DFT results

With LDA, we obtain for the (001) surface of TiV in P4/nmm (12.9 Å film) a DOS within ~0.2 eV of E_F of 1.615 states/eV per atom.

Calculations on the AuIrSn4(101) surface in P4/mmm (11.3 Å slab) with r2SCAN+SOC yield a DOS within ~0.2 eV of E_F of 0.379 states/eV per atom.

Calculations on Al2CIn in P6_3/mmc with LDA yield a DOS within ~0.2 eV of E_F of 0.144 states/eV per atom.

With LDA, we obtain for a (110) film of CuMoZr2 (~7 Å thick) a DOS within ~0.2 eV of E_F of 1.096 states/eV per atom.

With HSE06, we obtain for the AlY2Zn2(100) surface in P4/mbm (13.8 Å slab) a DOS within ~0.2 eV of E_F of 0.692 states/eV per atom.

With PBEsol, we obtain for the (10-10) surface of Y3Ir2AgIn3 in P-62m (13.1 Å film) (remark: doubtful) a DOS within ~0.2 eV of E_F of 0.571 states/eV per atom.

With r2SCAN-L, we obtain for a (001) film of scandium monogermanide (~10 Å thick, outermost Sc replaced by Lu) a DOS within ~0.2 eV of E_F of 0.676 states/eV per atom.

Calculations on Hf6InN in R-3 with r2SCAN-L yield a DOS within ~0.2 eV of E_F of 0.771 states/eV per atom.

Calculations on the AsCoV(001) surface in Pnma (10.3 Å slab) with PBEsol+SOC yield a DOS within ~0.2 eV of E_F of 0.915 states/eV per atom, a maximum spin magnetic moment on a single atom of 1.171 μ_B and a maximum on-site orbital magnetic moment (absolute value) of 0.013 μ_B.

Calculations on the (11-20) surface of YScPd4Sn2 in R-3m (4.6 Å film) with LDA (remark: doubtful) yield a DOS within ~0.2 eV of E_F of 0.421 states/eV per atom.

Calculations on AlLa2Pd6 in P-3m1 with HSE12s yield a DOS within ~0.2 eV of E_F of 0.248 states/eV per atom.

With MS-B86bl, we obtain for the AuInPd(11-20) surface in R-3m (8.8 Å slab) a DOS within ~0.2 eV of E_F of 0.341 states/eV per atom.

Calculations on ordered Sc2In0.5Ga0.5N in P-6m2 with LDA yield a DOS within ~0.2 eV of E_F of 0.534 states/eV per atom.

Calculations on the CoInSc3(10-10) surface in P6_3/mmc (5.9 Å slab) with HSE06 yield a DOS within ~0.2 eV of E_F of 0.992 states/eV per atom.

With HSE06, we obtain for a sheet of F2ORe in C2/m (2-layer slab) (remark: doubtful: the k-mesh, or the interpolation on it, may be too coarse) a DOS within ~0.2 eV of E_F of 0.148 states/eV per atom.

Calculations on Hf2TiNi in P4/mmm with r2SCAN yield a DOS within ~0.2 eV of E_F of 1.074 states/eV per atom and a Fermi velocity averaged over the Fermi surface of 2.699 10⁵ m/s.

With HSEsol, we obtain for CaFeNiAs2 in I-4m2 (remark: not the ground state) a DOS within ~0.2 eV of E_F of 0.345 states/eV per atom, a degree of spin polarisation around E_F of -18.69 % and a maximum spin magnetic moment on a single atom of 3.021 μ_B.

Calculations on CoNi3 in R-3m with PBEsol yield a DOS within ~0.2 eV of E_F of 1.222 states/eV per atom, a Fermi velocity averaged over the Fermi surface of 2.957 10⁵ m/s, a degree of spin polarisation around E_F of -72.86 % and a maximum spin magnetic moment on a single atom of 1.688 μ_B. In experiments on CoNi3 (Fm-3m), the ordered moment is 1.9 μB (for Co, neutron diffraction).

With r2SCAN+D3(BJ), we obtain for a sheet of AgSb2Te4 in R-3m (1 layer) a DOS within ~0.2 eV of E_F of 0.418 states/eV per atom.

Calculations on the Au3V(10-10) surface in P6_3/mmc (9.9 Å slab) with MS1 (remark: not the ground state) yield a DOS within ~0.2 eV of E_F of 0.554 states/eV per atom, a degree of spin polarisation around E_F of 23.14 % and a maximum spin magnetic moment on a single atom of 2.324 μ_B.

Calculations on the Nb8Ta(100) surface in I4/mmm (4.9 Å slab) with LDA (remark: doubtful) yield a DOS within ~0.2 eV of E_F of 0.808 states/eV per atom.

With optPBE-vdW, we obtain for the Hf3N(11-20) surface in P6_322 (13.8 Å slab) a DOS within ~0.2 eV of E_F of 0.868 states/eV per atom.

Calculations on the AuBa2Si(11-20) surface in R3m (8.9 Å slab) with r2SCAN+SOC yield a DOS within ~0.2 eV of E_F of 0.617 states/eV per atom.

Calculations on the ordered Ga0.7Al0.3(110) surface in C2/m (11.5 Å slab) with PBEsol yield a DOS within ~0.2 eV of E_F of 0.375 states/eV per atom.

Calculations on the BiNbZr3(001) surface in C2/m (11.0 Å slab) with HSE06 yield a DOS within ~0.2 eV of E_F of 1.041 states/eV per atom.

Calculations on the Al2Ni(100) surface in Immm (4.7 Å slab) with PBEsol yield a DOS within ~0.2 eV of E_F of 0.373 states/eV per atom.

Calculations on the ordered MgZr0.5Ti0.5(110) surface in P4mm (4.2 Å slab) with LDA yield a DOS within ~0.2 eV of E_F of 1.243 states/eV per atom.

Calculations on the MoNi2(001) surface in Cmcm (4.2 Å slab) with WC yield a DOS within ~0.2 eV of E_F of 1.015 states/eV per atom.

Calculations on the Au3In2Pd(100) surface in C2/m (12.0 Å slab) with r2SCAN yield a DOS within ~0.2 eV of E_F of 0.308 states/eV per atom.

Calculations on AuCo2CuSn4 in P-3m1 with HSE06 yield a DOS within ~0.2 eV of E_F of 0.427 states/eV per atom.

With r2SCAN, we obtain for the Hf4MgN5(001) surface in I4/m (8.9 Å slab) a DOS within ~0.2 eV of E_F of 0.166 states/eV per atom.

Calculations on the Pd4Pt5(001) surface in Immm (17.5 Å slab) with MS-PBEl yield a DOS within ~0.2 eV of E_F of 1.835 states/eV per atom.